DFT results

Q: What does PBEsol give for a thin film exposing the (100) face of FeNi4 (t_film ≈ 7 Å, surface ∥ parent {211}_cubic, outermost Ni → Co)?
A: The mean distance to the nearest neighbour is 2.388 Å, the height between the outermost atoms is 6.167 Å and the distance from a replaced site to the nearest atom of the rest of the film is 2.359 Å.

Q: What does RS-DDH give for a neutral Sb-site vacancy in monoclinic GaAlNSb (Cc, No. 9) (simulation box of 40 atoms)?
A: The theoretical widest gap near the Fermi level is 0.372 eV, the theoretical gap between filled and empty levels is 0.372 eV, the net spin moment of the cell is 1 μB and the largest spin moment on one atom is 0.089 μB.